Computed values

| Formula | Space group | Case | Theory | Remark | Result |
|---|---|---|---|---|---|
| MoNi | R-3m | - | DFT (PBEsol) | - | mean density of states in a window of roughly ±0.2 eV centred on E_F 1.215 states/eV per atom; ⟨v_F⟩ 4.186 10⁵ m/s |
| CoAg2Cu | Pmm2 | at 9 GPa | DFT (PBEsol) | - | mean density of states in a window of roughly ±0.2 eV centred on E_F 0.900 states/eV per atom; spin polarisation near the Fermi level -65.53 %; maximum site-projected spin moment 1.546 μB |
| MoIrSi | F-43m | - | DFT (LDA) | - | mean density of states in a window of roughly ±0.2 eV centred on E_F 0.721 states/eV per atom |
| full-Heusler MoCo2Si | - | - | DFT (PBEsol) | - | mean density of states in a window of roughly ±0.2 eV centred on E_F 1.676 states/eV per atom; ⟨v_F⟩ 1.692 10⁵ m/s; spin polarisation near the Fermi level -28.62 % |
| TiSn2S3Se3 | P3m1 | - | LDA (VWN) | doubtful | mean density of states in a window of roughly ±0.2 eV centred on E_F 0.115 states/eV per atom |
| CoAgCu2Al6 | P3m1 | shear strain of +4.5% between the [1-100] and [11-20] directions | DFT (PBEsol) | - | mean density of states in a window of roughly ±0.2 eV centred on E_F 0.209 states/eV per atom; energy relative to the unstrained structure 5.503 meV atom⁻¹; shear stress τ 2.670 GPa |
| TiCoPtAl | Pmmm | - | DFT (PBE) | - | mean density of states in a window of roughly ±0.2 eV centred on E_F 0.739 states/eV per atom; ⟨v_F⟩ 3.091 10⁵ m/s; spin polarisation near the Fermi level 27.32 %; maximum site-projected spin moment 0.928 μB |
| TaNiGeSi | Pm | - | optB88-vdW | - | mean density of states in a window of roughly ±0.2 eV centred on E_F 0.426 states/eV per atom |
| TaNbCo6 | P4/mmm | ε = +2% along [100], all other strain components zero | DFT (LDA) | - | mean density of states in a window of roughly ±0.2 eV centred on E_F 1.038 states/eV per atom; energy relative to the unstrained structure 6.622 meV atom⁻¹; uniaxial stress (+ tensile, − compressive) 8.489 GPa |
| 1T-TiSe2 | - | - | PBE+D3(BJ) | - | mean density of states in a window of roughly ±0.2 eV centred on E_F 0.315 states/eV per atom; ⟨v_F⟩ 4.187 10⁵ m/s |
| CeIr5 | P6/mmm | external pressure of 5 GPa | DFT (r2SCAN) | - | mean density of states in a window of roughly ±0.2 eV centred on E_F 1.099 states/eV per atom |
| WReSSe3 | - | free-standing 2D crystal, both in-plane lattice constants changed by +1.5% | DFT (r2SCAN) | - | mean density of states in a window of roughly ±0.2 eV centred on E_F 0.444 states/eV per atom |